Simulation summary

compound; symmetry; functional; result; experimental value
WS2; Pmn21; r2SCAN+D3(BJ); "ρ 7.480 g/cm^3; average nearest-neighbor distance 2.408 Å; unit cell dimension a 3.235 Å; length of lattice vector b 5.694 Å; lattice constant c 11.95 Å; average distance from S to its 3 nearest neighbors 2.435 Å"; WS2 (phase not stated): density = 7.5 g/cm³ (hexagonal)
Nb2NiPt; C2/m; r²SCAN; "ρ 11.97 g/cm^3; average nearest-neighbor distance 2.712 Å; unit cell dimension a 9.087 Å; length of lattice vector b 5.446 Å; lattice constant c 6.674 Å; lattice angle β of the conventional cell 132.4 °"; -